Simulation summary

Calculations on Cu8Li [P-1] with r2SCAN, from the optical spectrum yield a plasma energy of the free electrons of 7.45 eV.
With r2SCAN+rVV10, we obtain for CoO3Ra2 [Immm] a volume of 18.5 Å³ per atom.